Within PBE+D3(BJ), Ga5AlSiAs5 (R3, #146) (middle dopant pair) (remark: doubtful: it includes the strain energy of another functional's geometry) is found to have an interaction energy of the pair (negative for attraction) of -0.063 eV.